First-principles data

Task: estimate the HSE06 on r2SCAN geometries result for a Ga atom (bonded to 4 O; 2.71 Å from the defect) at interstitial H (charge -1; as H on metal; nearest metals In at 1.9 Å, In at 2.0 Å, Ga at 2.7 Å, Ga at 2.8 Å and Zn at 3.0 Å) in amorphous phase of InGaZnO4 (3 K/ps quench) (remark: such values missed their lab check; a learned potential made the glass; usually not the lowest form at this charge).
Answer: C_Q(⁷¹Ga) -8.5 MHz